Calculated properties

When gaseous Ru(CO)(PMe3) (name: carbonyl(trimethylphosphine)ruthenium) is calculated with binary-encounter-Bethe (BEB) theory on G0W0 levels//ωB97X-D3(BJ) (remark: not checked against measurements; a ground state's spin is unsure), the electron-impact ionization rate coefficient (Maxwellian electrons, kT = 2 eV) is 3.2e-15 m³/s, the electron-impact ionization rate coefficient (Maxwellian electrons, kT = 3 eV) is 1.4e-14 m³/s, the electron-impact ionization rate coefficient (Maxwellian electrons, kT = 5 eV) is 5.8e-14 m³/s and the electron-impact ionization rate coefficient (Maxwellian electrons, kT = 10 eV) is 2.3e-13 m³/s.
We ran binary-encounter-Bethe (BEB) theory on G0W0 levels//ωB97X-D3(BJ) on gaseous AsH(NH2) (name: amidohydridoarsenic) (remark: not checked against measurements) and found that its electron-impact ionization rate coefficient (Maxwellian electrons, kT = 2 eV) is 5e-16 m³/s, its electron-impact ionization rate coefficient (Maxwellian electrons, kT = 3 eV) is 3e-15 m³/s, its electron-impact ionization rate coefficient (Maxwellian electrons, kT = 5 eV) is 1.5e-14 m³/s and its electron-impact ionization rate coefficient (Maxwellian electrons, kT = 10 eV) is 6.4e-14 m³/s.
We ran binary-encounter-Bethe (BEB) theory on G0W0 levels//ωB97X-D3(BJ) on gaseous GeMe3(OPh) (name: trimethyl(phenoxy)germane) (remark: not checked against measurements) and found that its electron-impact ionization rate coefficient (Maxwellian electrons, kT = 2 eV) is 9e-16 m³/s, its electron-impact ionization rate coefficient (Maxwellian electrons, kT = 3 eV) is 6.6e-15 m³/s, its electron-impact ionization rate coefficient (Maxwellian electrons, kT = 5 eV) is 4e-14 m³/s and its electron-impact ionization rate coefficient (Maxwellian electrons, kT = 10 eV) is 2e-13 m³/s.
When gaseous GeH3(NMe2) (name: (dimethylamino)germane) is calculated with binary-encounter-Bethe (BEB) theory on G0W0 levels//ωB97X-D3(BJ) (remark: not checked against measurements), the electron-impact ionization rate coefficient (Maxwellian electrons, kT = 2 eV) is 3.8e-16 m³/s, the electron-impact ionization rate coefficient (Maxwellian electrons, kT = 3 eV) is 2.9e-15 m³/s, the electron-impact ionization rate coefficient (Maxwellian electrons, kT = 5 eV) is 1.8e-14 m³/s and the electron-impact ionization rate coefficient (Maxwellian electrons, kT = 10 eV) is 9.5e-14 m³/s.
When gaseous Fe(dmbd)(CO)2 (name: dicarbonyl(2,3-dimethylbutadiene)iron) is calculated with binary-encounter-Bethe (BEB) theory on Hartree-Fock orbitals with an ωB97M-V threshold (remark: not checked against measurements; a ground state's spin is unsure), the electron-impact ionization rate coefficient (Maxwellian electrons, kT = 2 eV) is 9.5e-16 m³/s and the electron-impact ionization rate coefficient (Maxwellian electrons, kT = 3 eV) is 5.3e-15 m³/s.
We ran binary-encounter-Bethe (BEB) theory on G0W0 levels//ωB97X-D3(BJ) on gaseous BBr3(CO) (name: tribromo(carbonyl)boron) (remark: not checked against measurements) and found that its electron-impact ionization rate coefficient (Maxwellian electrons, kT = 2 eV) is 5.4e-16 m³/s, its electron-impact ionization rate coefficient (Maxwellian electrons, kT = 3 eV) is 4.5e-15 m³/s, its electron-impact ionization rate coefficient (Maxwellian electrons, kT = 5 eV) is 2.8e-14 m³/s and its electron-impact ionization rate coefficient (Maxwellian electrons, kT = 10 eV) is 1.4e-13 m³/s.
When gaseous Ge(OMe)4 (name: tetramethoxygermane) is calculated with binary-encounter-Bethe (BEB) theory on G0W0 levels//ωB97X-D3(BJ) (remark: not checked against measurements), the electron-impact ionization rate coefficient (Maxwellian electrons, kT = 2 eV) is 3.1e-16 m³/s, the electron-impact ionization rate coefficient (Maxwellian electrons, kT = 3 eV) is 3.1e-15 m³/s, the electron-impact ionization rate coefficient (Maxwellian electrons, kT = 5 eV) is 2.3e-14 m³/s and the electron-impact ionization rate coefficient (Maxwellian electrons, kT = 10 eV) is 1.3e-13 m³/s.
When gaseous CaMe (name: methylcalcium) is calculated with binary-encounter-Bethe (BEB) theory on G0W0 levels//ωB97X-D3(BJ) (remark: not checked against measurements), the electron-impact ionization rate coefficient (Maxwellian electrons, kT = 2 eV) is 3e-15 m³/s, the electron-impact ionization rate coefficient (Maxwellian electrons, kT = 3 eV) is 1.1e-14 m³/s, the electron-impact ionization rate coefficient (Maxwellian electrons, kT = 5 eV) is 3.7e-14 m³/s and the electron-impact ionization rate coefficient (Maxwellian electrons, kT = 10 eV) is 1.1e-13 m³/s.
When gaseous Rh(EtCp)(CO)2 (name: dicarbonyl(ethylcyclopentadienyl)rhodium) is calculated with binary-encounter-Bethe (BEB) theory on G0W0 levels//ωB97X-D3(BJ) (remark: not checked against measurements), the electron-impact ionization rate coefficient (Maxwellian electrons, kT = 2 eV) is 1.3e-15 m³/s, the electron-impact ionization rate coefficient (Maxwellian electrons, kT = 3 eV) is 7.8e-15 m³/s, the electron-impact ionization rate coefficient (Maxwellian electrons, kT = 5 eV) is 4.4e-14 m³/s and the electron-impact ionization rate coefficient (Maxwellian electrons, kT = 10 eV) is 2.1e-13 m³/s.
We ran binary-encounter-Bethe (BEB) theory on G0W0 levels//ωB97X-D3(BJ) on gaseous HfO2 (name: hafnium dioxide) (remark: not checked against measurements) and found that its electron-impact ionization rate coefficient (Maxwellian electrons, kT = 2 eV) is 4.2e-16 m³/s, its electron-impact ionization rate coefficient (Maxwellian electrons, kT = 3 eV) is 3e-15 m³/s, its electron-impact ionization rate coefficient (Maxwellian electrons, kT = 5 eV) is 1.7e-14 m³/s and its electron-impact ionization rate coefficient (Maxwellian electrons, kT = 10 eV) is 7.4e-14 m³/s.
We ran binary-encounter-Bethe (BEB) theory on G0W0 levels//ωB97X-D3(BJ) on gaseous CHFBrI (name: bromofluoroiodomethane) (remark: not checked against measurements) and found that its electron-impact ionization rate coefficient (Maxwellian electrons, kT = 2 eV) is 4.3e-16 m³/s, its electron-impact ionization rate coefficient (Maxwellian electrons, kT = 3 eV) is 3.4e-15 m³/s, its electron-impact ionization rate coefficient (Maxwellian electrons, kT = 5 eV) is 2e-14 m³/s and its electron-impact ionization rate coefficient (Maxwellian electrons, kT = 10 eV) is 9.7e-14 m³/s.
When gaseous P(SiH3)2 (name: bis(silyl)phosphorus) is calculated with binary-encounter-Bethe (BEB) theory on G0W0 levels//ωB97X-D3(BJ) (remark: not checked against measurements), the electron-impact ionization rate coefficient (Maxwellian electrons, kT = 2 eV) is 4.7e-16 m³/s, the electron-impact ionization rate coefficient (Maxwellian electrons, kT = 3 eV) is 3.7e-15 m³/s, the electron-impact ionization rate coefficient (Maxwellian electrons, kT = 5 eV) is 2.3e-14 m³/s and the electron-impact ionization rate coefficient (Maxwellian electrons, kT = 10 eV) is 1.1e-13 m³/s.
We ran binary-encounter-Bethe (BEB) theory on G0W0 levels//ωB97X-D3(BJ) on gaseous GaCl2(AsH3) (name: (arsine)dichlorogallium) (remark: not checked against measurements) and found that its electron-impact ionization rate coefficient (Maxwellian electrons, kT = 2 eV) is 5.8e-16 m³/s, its electron-impact ionization rate coefficient (Maxwellian electrons, kT = 3 eV) is 4.3e-15 m³/s, its electron-impact ionization rate coefficient (Maxwellian electrons, kT = 5 eV) is 2.6e-14 m³/s and its electron-impact ionization rate coefficient (Maxwellian electrons, kT = 10 eV) is 1.2e-13 m³/s.
We ran binary-encounter-Bethe (BEB) theory on G0W0 levels//ωB97X-D3(BJ) on gaseous CH2FCHF2 (name: 1,1,2-trifluoroethane) (remark: not checked against measurements) and found that its electron-impact ionization rate coefficient (Maxwellian electrons, kT = 2 eV) is 2.6e-17 m³/s, its electron-impact ionization rate coefficient (Maxwellian electrons, kT = 3 eV) is 4e-16 m³/s, its electron-impact ionization rate coefficient (Maxwellian electrons, kT = 5 eV) is 4.3e-15 m³/s and its electron-impact ionization rate coefficient (Maxwellian electrons, kT = 10 eV) is 3.4e-14 m³/s.
We ran binary-encounter-Bethe (BEB) theory on Hartree-Fock orbitals with an ωB97M-V threshold on gaseous CoCl2(NH3) (name: amminedichlorocobalt) (remark: not checked against measurements) and found that its electron-impact ionization rate coefficient (Maxwellian electrons, kT = 2 eV) is 2.7e-16 m³/s and its electron-impact ionization rate coefficient (Maxwellian electrons, kT = 3 eV) is 2.4e-15 m³/s.
When gaseous nPrCHO (name: butanal) is calculated with binary-encounter-Bethe (BEB) theory on G0W0 levels//ωB97X-D3(BJ) (remark: not checked against measurements), the electron-impact ionization rate coefficient (Maxwellian electrons, kT = 2 eV) is 1.6e-16 m³/s, the electron-impact ionization rate coefficient (Maxwellian electrons, kT = 3 eV) is 1.6e-15 m³/s, the electron-impact ionization rate coefficient (Maxwellian electrons, kT = 5 eV) is 1.3e-14 m³/s and the electron-impact ionization rate coefficient (Maxwellian electrons, kT = 10 eV) is 7.5e-14 m³/s.